Simulation summary

Calculations on 1T'-tantalum ditelluride [C2/m, monoclinic] with r²SCAN, for the best-conducting or the mean polarisation (remark: above a zero of ε1 at 1.57 eV that is too damped to count) yield a lowest plasmon energy (best-conducting or mean polarization) of 18.88 eV.